Simulation summary

r2SCAN with a full core hole predicts that an O atom (of a hydroxyl; neighbours Zn at 1.93 Å (which has 4 O), In at 2.13 Å (6 O), Zn at 2.17 Å (5 O); H at 0.979 Å; 0.98 Å from the defect) at interstitial H (charge +1; as a hydroxyl; nearest metals Zn at 2.2 Å, Zn at 2.4 Å, In at 2.5 Å, Ga at 2.7 Å and Ga at 2.8 Å) in amorphous InGaZnO4 (1 eV broadening, energy scale calibrated to ZnO's measured peak) (remark: not checked against measurements; a learned potential made the glass) has a peak cross-section of the O K-edge absorption (the only peak) of 1.29 Mb.